{"compound": "O2 on a Pt(111)-supported Rh monolayer precovered with 1/4 ML of oxygen", "method": "the mean of r²SCAN and BEEF-vdW", "O2 dissociation barrier [eV]": 0.00, "O2 dissociative adsorption energy [eV]": -3.65, "work function before O2 arrives [eV]": 5.70}
{"compound": "O2/Ru(0001) system at 1/2 ML O precoverage", "method": "PET-MAD (a learned potential)", "O2 dissociation barrier [eV]": 0.00, "O2 dissociative adsorption energy [eV]": -5.20}
{"compound": "O2/Ir(111) system at 1/2 ML O precoverage", "method": "HSE06 (VASP)", "O2 dissociation barrier [eV]": 0.45, "O2 dissociative adsorption energy [eV]": -1.20}
{"compound": "O2 on Zr(0001), with oxygen at 1/2 ML", "method": "PET-MAD (a learned potential)", "O2 dissociation barrier [eV]": 0.00, "O2 dissociative adsorption energy [eV]": -13.5}
{"compound": "O2 on (111)-oriented rhodium strained by +2%, with an oxygen adlayer of 1/2 monolayer", "method": "PET-MAD (a learned potential)", "O2 dissociation barrier [eV]": 0.00, "O2 dissociative adsorption energy [eV]": -3.63}
{"compound": "O2 on Au(111) at +4% strain, bare", "method": "PET-MAD (a learned potential, free layers: 2, layers: 4)", "O2 dissociation barrier [eV]": 0.00, "O2 dissociative adsorption energy [eV]": -2.11}
{"compound": "O2 on a monolayer of Re on Ir(111) at -4% strain, with oxygen at 3/4 ML", "method": "PET-MAD (a learned potential)", "O2 dissociation barrier [eV]": 0.00, "O2 dissociative adsorption energy [eV]": -6.68}
{"compound": "O2/Os(0001) system at 3/4 ML O precoverage", "method": "the mean of r²SCAN and BEEF-vdW", "O2 dissociation barrier [eV]": 0.52, "O2 dissociative adsorption energy [eV]": -2.37}